[transition-state theory on r2SCAN+rVV10] amorphous SiO2 with 4.1 OH per nm², reaction O-H* + HfCl4 → O-HfCl3* + HCl, 1.45 nm² cell, gas at 10 Pa (remark: this method missed its lab check on sticking probabilities; one patch of a glass that a learned potential made; the slab has a lower form): Ea(from adsorbed state, 250 °C) in the Arrhenius rate law = 0.47 eV, log10 of the frequency factor for reaction of the adsorbed molecule in s⁻¹ at 250 °C = 12.5, lg(k/s⁻¹) for the reaction starting from the adsorbed state, 250 °C = 8.0, log10 of the back-reaction rate constant in s⁻¹ at 250 °C = 9.9, log10 of the fraction of impinging molecules that react at 250 °C = 0.0